[DFT-r2SCAN] HfTi3Ni3Si5 (Pm, No. 6), neutral Si vacancy (VSi) (next to 2 Hf, 6 Si and 4 Ti), 24-atom cell: DOS within ~0.4 eV of EF = 0.661 states/eV per atom
[r2SCAN+SOC] PdAu3Cu3Sn5 (Cm, No. 8), neutral Au on the Sn site (AuSn) (site 2 of 5), 36-atom cell: DOS within ~0.4 eV of EF = 0.389 states/eV per atom
[DFT (LDA)] Ti2Ni3Si4 (P2_1/c, No. 14): DOS within ~0.4 eV of EF = 0.475 states/eV per atom
[DFT-HSE06] TaCu3Zn2 (P4/mmm, No. 123), neutral Zn on the Cu site (ZnCu) (14-fold site), 24-atom cell: DOS within ~0.4 eV of EF = 0.300 states/eV per atom
[DFT-HSE06] Sr2Au2Sb (Immm), Bi substituting for Sb, 25% Bi: DOS within ~0.4 eV of EF = 0.396 states/eV per atom
[DFT-r2SCAN] Co2CuAl3 (P4/mmm), Cd substituting for Cu, 1 in 4: DOS within ~0.4 eV of EF = 0.417 states/eV per atom
[DFT-r2SCAN] VCr3Pt12 (Im-3m): DOS within ~0.4 eV of EF = 0.981 states/eV per atom, spin polarization ratio near the Fermi energy = 47.63 %, VRH shear modulus G = 105.6 GPa, Young's modulus (Voigt–Reuss–Hill average) = 276.6 GPa, maximum phonon frequency at Γ (simulation cell) = 217.3 1/cm, highest spin moment of any atom = 3.280 Bohr magnetons
[optPBE-vdW] Ti2Pt3 (Fmmm, No. 69): DOS within ~0.4 eV of EF = 0.764 states/eV per atom